Calculations on the product-complex minimum on the gas-phase potential energy surface for the protolysis TaF₅ + HI → TaF₄I + HF (singlet) with ωB97X-D3(BJ) yield a H-F bond distance (bond that forms during the reaction) of 0.95 angstrom and a Mayer bond index of the H-F bond that the reaction creates of 0.86.
With r²SCAN + a Boltzmann-Landauer line model, we obtain for a polycrystalline CsCl-type NiAl interconnect line with a 2 nm nonconducting liner (trench twice as deep as wide, 295 K, diffuse walls, grains as long as the conductor is wide) (remark: not checked against measurements; some of the line model's inputs missed their lab checks; the grain boundaries' resistance may not be converged; the grain boundaries' resistance may depend on the cell) a line resistance (10 nm trench width) of 2460 Ω/μm, a line resistance (15 nm trench width) of 562 Ω/μm, a line resistance (20 nm trench width) of 225 Ω/μm and a line resistance (50 nm trench width) of 18.3 Ω/μm.
Calculations on the gas-phase reaction AsF3 → AsF2 + F with a collision-limit estimate on ωB97M-V//PBE0-D3(BJ) (remark: not checked against measurements) yield a log10 of an upper bound on the high-pressure rate constant in s⁻¹ at 200 °C of -35.7, a log10 of an upper bound on the high-pressure rate constant in s⁻¹ at 300 °C of -26.4 and a log10 of an upper bound on the high-pressure rate constant in s⁻¹ at 400 °C of -19.9.
Calculations on an O atom (neighbours Ga at 1.85 Å (which has 5 O), Ga at 1.85 Å (4 O), Ga at 1.98 Å (5 O)) in amorphous In-Ga oxide (In:Ga = 1:2) (defect-free, quenched sample 2) with LAK ΔSCF on r²SCAN geometries (remark: not checked against measurements; a learned potential made the glass) yield an E_B(O 1s) − ⟨E_B(O 1s, defect-free film)⟩ of 0.26 eV.
Calculations on the V_{In} defect in InGaZnO₄ (space group P2/m) (with its cations ordered, on the In site with 6 O neighbours at a mean 2.19 Å, net spin 1 μB at charge 0 and 2 μB at charge -1, in a metastable form at charge 0) with HSE06 (remark: may be a broken-symmetry spin state; one charge is never the lowest (negative U); from an extrapolated curve; such values missed their lab check) yield a lattice relaxation energy in charge state 0, starting from the relaxed structure of charge state -1 of 1.16 eV and a Huang–Rhys factor for lattice relaxation after the charge-state change -1 → 0, evaluated in charge state 0 of 39.
Calculations on TiN (space group Fm3̄m) (in tension along [111], other stresses relaxed) with r²SCAN yield a [11̄0] lateral strain at a longitudinal tensile strain of 1% of -0.2 %, a [11̄0] lateral strain at a longitudinal tensile strain of 2.5% of -0.6 %, a [11̄0] lateral strain at a longitudinal tensile strain of 5% of -1.1 %, a [11̄0] lateral strain at a longitudinal tensile strain of 7.5% of -1.6 %, a [11̄0] lateral strain at a longitudinal tensile strain of 10% of -2.0 % and a [11̄0] lateral strain at a longitudinal tensile strain of 12.5% of -2.4 %.
Calculations on anatase TiO2 with 1 Si for Ti in 8 formula units ((101) film at -2% biaxial strain, space group Cm) with LDA (remark: not checked against measurements) yield a calculated band-gap energy of 1.89 eV.
With ωB97M-V//ωB97X-D3(BJ), we obtain for the gas-phase electron–MoOCl₂ collision process yielding the MoCl₂⁺ fragment ion, a neutral O atom and 2 free electrons (remark: not checked against measurements) a thermochemical reaction threshold ΔE(0 K) of 15.21 eV.
Calculations on a (100) superlattice of anatase TiO2 and ZrO2 (1 and 1 cation planes in turn, stress-free, space group P21/m, the ideal anatase cell's axes) with LDA (remark: the same calculation in PBEsol on the r2SCAN+rVV10 structure missed its lab check) yield an electronic dielectric constant along a of 5.39, a high-frequency dielectric constant along b of 5.52 and an optical dielectric constant along the c axis of 5.11.
With r²SCAN, we obtain for interstitial N in wurtzite GaN (space group P63mc) (charge 0, Cs symmetry, local vibrational mode: the 3rd highest of 4, in a phonon gap) (remark: its lab check passed, but had no case like this) a mode frequency (harmonic) of 448 cm^-1, a harmonic vibrational frequency with the defect's ¹⁴N replaced by ¹⁵N of 442 cm^-1 and a vibrational frequency in the harmonic approximation with an N at 1.35 Å from the defect's N labeled as ¹⁵N rather than ¹⁴N of 444 cm^-1.
Calculations on HfCl4 adsorbed on amorphous HfO₂ with 6.7 OH per 100 Å² of surface (1.19 nm² cell) with transition-state theory on rev-vdW-DF2//r²SCAN+rVV10 (remark: not checked against measurements; one patch of a glass that a learned potential made) yield an Arrhenius E_a for molecular desorption at 250 °C of 2.25 eV, a common logarithm of k_des in s⁻¹ for the molecularly adsorbed species leaving intact at 150 °C of -9.2, a common logarithm of k_des in s⁻¹ for the molecularly adsorbed species leaving intact at 250 °C of -4.1, a common logarithm of k_des in s⁻¹ for the molecularly adsorbed species leaving intact at 350 °C of -0.6 and a common logarithm of k_des in s⁻¹ for the molecularly adsorbed species leaving intact at 450 °C of 1.8.
With harmonic transition-state theory on RPBE//rev-vdW-DF2, we obtain for the surface reaction AlO(ads) → Al(ads) + O(ads) on Ru(0001) a log10 k_fwd (s⁻¹) at 200 °C of 8.3, a log10 k_fwd (s⁻¹) at 300 °C of 9.1, a log10 k_fwd (s⁻¹) at 400 °C of 9.6 and a log10(k_rev/s⁻¹) at 300 °C, per site at unit coverages of 8.4.
Calculations on Cs₂Cu₅Se₄ (space group Cmcm) (r2SCAN structure, axes a < c < b) with LAK yield a Sharvin conductance per unit area through the (111) plane of 0.252 ×10¹⁵ S/m².
With r²SCAN+rVV10, we obtain for polar orthorhombic (Pca21) ZrO₂ with Al on 6.25% of the cation sites and compensating vacancies on 1.56% of the O sites ((001) film at -2% biaxial strain, one quasi-random Zr30Al2O63 cell) a unit-cell volume per cation site of 32.66 Å³, a mean polar displacement of the anions from their fluorite sites of 0.247 angstrom and an average in-plane normal stress, (σ_1 + σ_2)/2, tension positive of -8.8 GPa.
Calculations on CH₃/θ-CuAl₂(001) (Al termination, Cl precoverage 9.6 nm⁻²) (1.46 nm² cell) with rev-vdW-DF2 (remark: the surface itself rearranges; an adsorbed state may be short-lived; the layer has a lower arrangement that the search missed; may include a further rebuilding of the surface) yield a net Bader charge of the adsorbate of -0.65 e, a work function shift upon adsorption of -0.06 eV and a highest adsorbate normal-mode frequency (harmonic approximation) of 3060 cm^-1.
Calculations on Mn segregated at the Σ7 (321)[1̄11] symmetric tilt grain boundary in fcc Cu (one solute atom per 0.96 nm²) with r²SCAN (remark: not checked against measurements) yield a ΔE_seg,FS from substitutional bulk Cu, solute in as-cleaved position, negative if bound of -0.15 eV.
With scalar-relativistic r²SCAN, we obtain for the Al + As system (two neutral atoms in free space) (lowest electronic state found, head-on collision, by centre-of-mass energy) (remark: not checked against measurements) a distance of closest approach r_0 at E = 1000 eV of 0.4742 angstrom and a distance of closest approach r_0 at E = 3000 eV of 0.314 angstrom.
With PBEsol, we obtain for the In_{Al} defect in L12 Al₃Sc (remark: not checked against measurements) an algebraically smallest eigenvalue of P_ij, the elastic dipole tensor (positive if the crystal expands) of 3.2 eV, a middle principal value of the elastic dipole tensor P_ij (positive = expands the crystal) of 4.0 eV and a largest principal value of the elastic dipole tensor (positive for lattice expansion) of 4.0 eV.
With r²SCAN + T-matrix and Boltzmann transport, we obtain for the Tiᵢ defect in diamond cubic Si (charge +1, 3 unpaired electrons, no free-carrier scattering, 1e20 defects/cm³) (remark: this method missed its lab check on dopants that give free carriers; leaves out scattering by the defect's spin or reorientation) a lattice contribution to the thermal conductivity at 200 K of 150 W m⁻¹ K⁻¹, a lattice contribution to the thermal conductivity at 400 K of 74.8 W m⁻¹ K⁻¹ and a lattice contribution to the thermal conductivity at 600 K of 51.1 W m⁻¹ K⁻¹.
With PBEsol, we obtain for polar orthorhombic (Pca21) ZrO₂ with Y on 6.25% of the cation sites and Ta on 6.25% of the cation sites ((001) film at -2% biaxial strain, one quasi-random Zr28Y2Ta2O64 cell, uniform polarization reversal with oxygen crossing the cation planes, through Pbcm) (remark: the same calculation in r2SCAN+rVV10 missed its lab check; real films switch at far lower fields) an intrinsic switching field from the maximum slope of the energy path, forward of 15.3 MV/cm and a backward-switching intrinsic E_c, from the steepest gradient of the energy–polarization path of 15.5 MV/cm.
Calculations on the reaction SiH4(g) → SiH3* + H* (dissociative adsorption; SiH3 goes to the Ge atom and H to the Si atom) at the two atoms of one dimer (bare Si and bare Ge) on clean Si₀.₇₅Ge₀.₂₅(001)-(2×1), coherently strained to the Si lattice constant (−1.0%) (2.36 nm² cell) with r²SCAN+rVV10 (remark: one random arrangement of the alloy) yield a TS distance between the Si and Ge atoms that become bonded of 2.78 angstrom, a TS distance between the H and Si atoms that become bonded of 1.56 angstrom, a TS bond length of the Si–H bond that is cleaved of 1.84 angstrom and a minimum possible magnitude of the imaginary frequency at the saddle point of 226 cm^-1.
Calculations on the gas-phase reaction TiF2 → TiF + F with PBE0-D3(BJ) yield a reaction enthalpy for bond cleavage at 298 K of 604.9 kJ/mol and a reaction entropy ΔS_r (298 K, 1 bar) of 119 J/(mol K).
Calculations on Al_Mo-V_Mo pair in Al₅Mo (space group R3̄c) with r²SCAN (remark: not checked against measurements; uses lower magnetic states in which it wasn't relaxed) yield an activation volume of migration along the c axis of 4.4 Å³, a Vineyard attempt frequency along c of 310 THz and a magnitude of the imaginary frequency at the saddle point along c of 3.5 THz.
With HSE06 on r²SCAN geometries, we obtain for the intrinsic stacking fault on (111) in C (space group Fd-3m) (with 10×10²⁰ free electrons per cm³) (remark: not checked against measurements) a fault energy per unit area of 359 mJ/m².
With harmonic transition-state theory on RPBE//rev-vdW-DF2, we obtain for the reaction SiCl3N(C(CH3)(NCH(CH3)2))(CH(CH3)2)* → iPr-amd* + SiCl3* on Si-terminated NiSi2(111) (iPr-amd: N,N'-diisopropylacetamidinate) (remark: a lower, chelated state may have been missed; the saddle is mainly another motion than the bond's breaking; the reactant is unbound in this method, so this means little) a log10 k_fwd (s⁻¹) at 200 °C of -5.7, a log10 k_fwd (s⁻¹) at 300 °C of -2.8 and a log10 k_fwd (s⁻¹) at 400 °C of -0.8.
With PBEsol, we obtain for perovskite CaTiO3 ((001) film at 0% biaxial strain, space group Pnma, pseudocubic axes a ≤ b, single domain at 0 K and fixed strain) (remark: the same calculation in r2SCAN+rVV10 missed its lab check; r2SCAN+rVV10 overestimates undoped CaTiO3's permittivity) an effective out-of-plane k value over ±1 MV/cm of 206, a field-induced polarization perpendicular to the film at 1 MV/cm of 18.14 μC/cm² and an ESD (1 MV/cm, field normal to film) of 5.44 J/cm³.
Calculations on a free-standing (101) film of 8 cation layers cut from polar orthorhombic (Pca21) Hf0.5Zr0.5O2 (polar axis c, Hf and Zr in alternate planes, with 3 H2O taken up on each face per 37 Å² cell) with r²SCAN+rVV10 (remark: not checked against measurements; it may have no barrier to the lower form; only metastable) yield a cation-plane spacing d(1–2), numbered inwards from the face at the positive end of the polarisation of 1.585 angstrom, a cation-plane spacing d(2–3), numbered inwards from the face at the positive end of the polarisation of 1.903 angstrom, a cation-plane spacing d(3–4), numbered inwards from the face at the positive end of the polarisation of 1.837 angstrom, a cation-plane spacing d(4–5), numbered inwards from the face at the positive end of the polarisation of 1.828 angstrom, a cation-plane spacing d(5–6), numbered inwards from the face at the positive end of the polarisation of 1.846 angstrom and a cation-plane spacing d(6–7), numbered inwards from the face at the positive end of the polarisation of 1.818 angstrom.
With scalar-relativistic r²SCAN, we obtain for an isolated pair of neutral S and Ti atoms (lowest electronic state found, positive if the Ti end is positive) a dipole moment function μ(R) at R = 0.15 Å of 0.02 D, a dipole moment function μ(R) at R = 0.2 Å of 0.15 D, a dipole moment function μ(R) at R = 0.25 Å of -1.47 D, a dipole moment function μ(R) at R = 0.3 Å of 0.79 D, a dipole moment function μ(R) at R = 0.35 Å of 7.46 D and a dipole moment function μ(R) at R = 0.4 Å of 7.50 D.
With r²SCAN+rVV10, we obtain for the reaction O-Zr(C5H5)(NMe2)2* + H → O-Zr(C5H5)(NMe2)* + HNMe2 (ligand's removal by a hydrogen atom; following O-H* + ZrCp(NMe2)3 → O-Zr(C5H5)(NMe2)2* + HNMe2; the grafted Zr is bonded to one O of the surface) on α-cristobalite SiO2(101) with 4.9 single silanols per nm² (1.63 nm² cell) (remark: not checked against measurements; other bonds change too) a reaction energy from separated reactants to separated products of -0.73 eV, a reaction energy from separated reactants to adsorbed products, before desorption of -1.94 eV and a product desorption energy of 1.20 eV.
Calculations on the reaction SiH3OCH(CH2N(CH3)2)(CH3)* → SiH2OCH(CH2N(CH3)2)(CH3)* + H* on Ni/Si-terminated NiSi(010) (axes b < a < c) with harmonic transition-state theory on r²SCAN+rVV10//rev-vdW-DF2 (remark: the same calculation in rev-vdW-DF2 missed its lab check on barriers; it probably has a faster way to split) yield a log10 k_fwd (s⁻¹) at 200 °C of 12.6, a log10 k_fwd (s⁻¹) at 300 °C of 12.7, a log10 k_fwd (s⁻¹) at 400 °C of 12.8, a log10(k_rev/s⁻¹) at 300 °C, per site at unit coverages of 4.6 and a log10 of the reactive sticking coefficient at 300 °C of 0.0.
With PBEsol, we obtain for La-doped wurtzite Zn₀.₆₇Mg₀.₃₃O with La on 8.33% of cation sites and charge-compensating vacancies on 4.17% of cation sites (stress-free, one quasi-random Zn26Mg16La4O48 cell) (remark: not checked against measurements) a static dielectric constant in the c-plane, strain-clamped of 11.40 and a c-axis static dielectric constant, strain-clamped of 12.70.
With r²SCAN+rVV10//rev-vdW-DF2, we obtain for Co(CH2CCH2)(CO) adsorbed on Co(0001) (remark: the same calculation in rev-vdW-DF2 missed its lab check) a formation energy relative to Co(s), CH₄(g), H₂O(g) and H₂(g) of 5.13 eV.